First-principles data

When Si-site Mo in 4H-silicon carbide (4H phase, k-type Si position, uncharged, 2 unpaired e⁻, defect conc. 1E20/cm3, directional avg.) is calculated with PBEsol (partly with r2SCAN force constants) + T-matrix and Boltzmann transport (remark: the same calculation in r2SCAN missed its lab check; leaves out scattering by the defect's spin or reorientation; from a small supercell, whose images affect the defect strongly), the kL (T = 200 K) is 237 W/(m K), the kL (T = 400 K) is 120 W/(m K) and the kL (T = 600 K) is 83.8 W/(m K).